an added Ga atom in a-La2Si2O7 (lowest-energy site per supercell, averaged over supercells) was studied in DD-PBE0 on r²SCAN geometries (remark: not checked against measurements; a learned potential made the glass), where its charge-state transition level (+3/+1) referenced to the VBM equals 4.44 eV and its charge-state transition level (+1/0) referenced to the VBM equals 5.44 eV.